## chalcopyrite zinc tin diphosphide(0 0 1) slab in #122
r2SCAN+rVV10 results
E_surf: 1.0 J/m²

## GdAu2In in Fm-3m, (110) surface
RPBE results
RPBE ΔE_ads(*H): 0.07 eV
CH3 adsorption energy (RPBE): 1.02 eV
ΔE_H* − ΔE_CH3* from RPBE: -0.95 eV

## HfSnS3 in Pnma, gap: HSE06, wavelength: 589, thickness: 500
an independent-particle absorption spectrum (r2SCAN+rVV10, shifted to HSE06's gap) results
theoretical blueshift of the optical absorption onset from the electronic band gap: 0.49 eV
real refractive index (589 nm): 3.24
Δn at 589 nm: 0.108

## CrNb8Mo7O32 in #69
r2SCAN+U results
atomic volume: 12 A^3/atom

## Ba2CeMnO5 in Cmc21
r2SCAN+U results
incompressibility: 91 GPa

## Zr4CN in I41md, (310) surface
r²SCAN results
E_surf: 2.0 J/m²

## Y2CTe in #194
r²SCAN results
enthalpy of formation: -1.1 eV/atom

## Hg4Te3S in #121
HSE results
theoretical bandgap energy: 0.0 eV

## VNi15Al4 in P4/mmm
r²SCAN results
atomic volume: 11 A^3/atom

## Sr2Ag2ZrS5 in C2/m
r²SCAN results
magnetic moment: 0.0 μ_B/atom

## La7MnTa8O8N16(1 0 -1) slab in #1
r²SCAN results
E_surf: 1.5 J/m²

## LaZrSb in #139
r²SCAN results
enthalpy of formation: -1.0 eV/atom

## Ni32B23As in Pm, no spin
r²SCAN results
atomic volume: 8 A^3/atom

## Sc4V23PdGe24(1 1 0) slab in #5
r²SCAN results
E_surf: 1.8 J/m²

## Ca5ZnO6 in #12
r2SCAN+rVV10 results
theoretical density: 3.87 g/cm^3
E_compound − E_competing phases: 54 meV/atom
cohesive energy per atom: 5.44 eV/atom

## OsGe32Si31(2 1 0) slab in #215
r²SCAN results
remark: may be polar
E_surf: 1.4 J/m²

## Hf4N5 in I4/m, (001) surface
RPBE results
remark: on (001), next to Hf and N
DFT-RPBE H2 dissociation barrier starting from the gas-phase molecule: 0.56 eV
H2 dissociation TS energy (RPBE): 0.56 eV
RPBE dissociative adsorption energy of H2 (adjacent fragments): 0.11 eV

## K3AlTe3 in #14
DD-r2SCANH with spin-orbit coupling results
Eg^dir − Eg (DD-r2SCANH): 0.10 eV

## CuPdS2 in C2/m, (20-1) surface
r²SCAN results
E_surf: 0.4 J/m²

## K2HgSnTe4(1 0 0) slab in #121
r²SCAN results
valence band maximum below the vacuum level: 5.5 eV

## Ag18ZnN6Se5O18 in P1
r²SCAN results
theoretical density: 6.57 g/cm^3
E_compound − E_competing phases: 392 meV/atom
cohesive energy per atom: 3.08 eV/atom

## Ti9C2N4 in #165, dilute Ge impurity
r²SCAN results
heat of solution of germanium on the carbon sublattice: 1.22 eV
solution energy of Ge on the C site at saturation: 2.79 eV
change in supercell volume on replacing one carbon atom with germanium: 14.5 Å³

## RbCu2TaTe4 in #40
r2SCAN+rVV10 results
magnetic moment: 0.0 μ_B/atom

## K2P3 in Fddd
HSE results
theoretical direct gap Eg^dir: 1.65 eV